DFT results

Sr2SiS4 (No. 62)
functional: r2SCAN+rVV10
average volume per atom: 23.9 Å³ per atom

Y3Si3O10F (No. 14)
functional: r²SCAN
B_0: 130 GPa

Mg2RhAg (P4/mmm)
functional: r2SCAN+rVV10
B_0: 95 GPa

La2Pt4ZnSi3 (P-4m2), (112) surface
functional: RPBE
energy of hydrogen adsorption with the revised Perdew–Burke–Ernzerhof (RPBE) functional: -0.28 eV